DFT results

1. AlB2N3 (space group #193), two-dimensional structure, thickness 1 layer: LDA electron affinity 1.8 eV
2. Y2NiSi3 (space group #191): HSE06 density of states within about 0.4 eV of the Fermi level 0.300 states/eV per atom
3. RbLiAg2Br4 (space group #23), neutral point defect V_Br, 32-atom cell, μ_i = μ_i(pure element): MS0 (remark: doubtful: it includes the strain energy of another functional's geometry) formation energy 3.2 eV
4. La2YSb3O8I2 (space group I4mm): GGA-PBEsol electron effective mass 0.80 m_e